HSE12s predicts that rhombohedral In7PN4Sb2 [R3m] has a theoretical band gap of 0.0 eV.

r²SCAN predicts that hexagonal TlCu6Pt [P-6m2] has a theoretical band gap of 0.0 eV.

HISS gives hexagonal AgMn4C2As [P-6m2] a theoretical band gap of 0.0 eV.

HSE predicts that RbMgAgTe2 [Cmme] has a theoretical band gap of 2.9 eV.

GAM predicts that rhombohedral CuK5As2 [R-3m] has a theoretical band gap of 0.2 eV.

GGA-PBEsol predicts that Sc6ZnHgN2 [R32] has a theoretical band gap of 0.0 eV.

HSE06+D3(BJ) gives triclinic C32H26N2O4 [P-1] (remark: doubtful: the cell isn't fully relaxed) a theoretical band gap of 1.5 eV.

mTASK predicts that tetragonal Cd3MgO4 [P-4m2] has a theoretical band gap of 1.6 eV.

HSE predicts that orthorhombic Sr4SeTe3 [Cmmm] (uniaxial strain ε = -1.2% along [100]) has a theoretical band gap of 2.5 eV.

r²SCAN predicts that hexagonal AgPt2La3Mg3 [P-62m] has a theoretical band gap of 0.0 eV.

mBEEF gives orthorhombic Be4CdS3Te2 [Imm2] a theoretical band gap of 1.4 eV.

PBE0 gives Li2CdTe2 [P21/m] a theoretical band gap of 1.9 eV.

r²SCAN gives monoclinic C4H7I2NTe2 [Cc] a theoretical band gap of 2.0 eV.

HSE03+SOC predicts that orthorhombic PdO2F [C222_1] (fixed NiO2F cell) has a theoretical band gap of 0.0 eV.

PBEsol0 gives rhombohedral AgRuF6 [R-3] (uniaxial strain ε = -1.2% along [0001]) a theoretical band gap of 3.0 eV.

r²SCAN gives BaSr3O4 [Pm-3m] a theoretical band gap of 2.9 eV.

GGA-PBEsol predicts that orthorhombic Pt2Co3W3 [Pmm2] has a theoretical band gap of 0.0 eV.

r²SCAN+D3(BJ)-ATM gives monoclinic NbTa2TiS8 [P2/m] a theoretical band gap of 0.0 eV.

GGA-PBEsol predicts that 2H-ZnSe has a theoretical band gap of 1.3 eV. Measurements on it find a band gap of 2.8 eV (wurtzite).

SCAN predicts that rhombohedral SrPbPBr [R3m] has a theoretical band gap of 1.6 eV.

HSE predicts that monoclinic CdLi2SiS2Se2 [Cc] (+1.5% (001) biaxial strain) has a theoretical band gap of 2.9 eV.

GGA-PBEsol gives cubic Co8Fe4SiGe3 [Pm-3m] a theoretical band gap of 0.0 eV.

revM11 gives monoclinic Be2Br3I [Cm] (fixed Be2Cl3I cell) a theoretical band gap of 10.3 eV.

DSH predicts that InGa5Al2As8 [C2] (at 3 GPa) has a theoretical band gap of 1.9 eV.